Simulation summary

compound; case; theory; remark; aluminum-iodine distance in the transition-state geometry, for the bond that forms [Å]; interatomic Al-I distance in the activated complex (bond cleaved by the reaction) [Å]; lower bound on the imaginary frequency of the transition state [cm-1]
Al(111) + 0.9 I nm⁻² (terrace); etch step *AlI + *I → AlI2(g) (the Al is an adatom, and takes I from the terrace), 1.10 nm² supercell; r2SCAN+rVV10; the saddle may be that of another motion; 4.18; 3.28; 18